First-principles data

Q: What does DD-PBE0 on HSE06 geometries give for the V_Si defect in low quartz (SiO2) (charge -3, spin 1/2, about C1 symmetry, nucleus: Si with 4 O at 1.61 to 1.64 Å, 1.61 Å from the atom with the most spin) (remark: HSE06, which gave the structure, may spread the hole too far; the isotropic part lacks core polarization)?
A: The ²⁹Si isotropic hyperfine coupling constant is 44.1 MHz and the axial component b of the ²⁹Si hyperfine tensor (A∥ = a + 2b) is -1.83 MHz.